Simulation summary

We ran rev-vdW-DF2 on a Sn-on-Bi substitution (Sn_Bi) (site 2 of 2) in Sr3BiO6 in No. 148 (1 of 4 replaced) and found that its N(E) within ~0.4 eV of E_F is 1.020 states/eV per atom.
We ran HSE on a Pt-on-Ag substitution (Pt_Ag) in PdAu4Ag4 in No. 139 (1 of 12 replaced) and found that its N(E) within ~0.4 eV of E_F is 0.232 states/eV per atom.
When Ca3Pt7Zn2 in No. 12 is calculated with HSE, the N(E) within ~0.4 eV of E_F is 0.383 states/eV per atom.
When a neutral missing Al atom (v_Al) in Nb2RhAl3 in No. 194 (36 atoms/cell) is calculated with r2SCAN+D3(BJ)-ATM, the N(E) within ~0.4 eV of E_F is 0.623 states/eV per atom.